Computed values

## barium gold phosphide Ba2AuP, (110)-oriented slab, slab thickness of about 8 Å, indexed in the ordered cell, P atoms nearest the surface replaced with Bi
DFT-r2SCAN results
electron affinity: 2.96 eV